## Pd3Tl2Se2 (R-3m), S substituting for Se, 1 in 8
MS-B86bl results
D(E) averaged from about 0.4 eV below to about 0.4 eV above E_F: 0.521 states/eV per atom

## InBiSb2Ga2Te9 (Cm)
r2SCAN+rVV10 results
remark: doubtful: it includes the strain energy of another functional's geometry
formation energy: -0.20 eV atom⁻¹

## Au4In (I4/m)
r2SCAN+D3(BJ) results
D(E) averaged from about 0.2 eV below to about 0.2 eV above E_F: 0.279 states/eV per atom

## ScCuSe2 (P3m1), Sb_Se center (3-fold site), substituted fraction x = 1/18
BEEF-vdW results
theoretical largest energy gap near the Fermi level: 0.447 eV
theoretical HOMO-LUMO energy gap ΔE_HL: 0.000 eV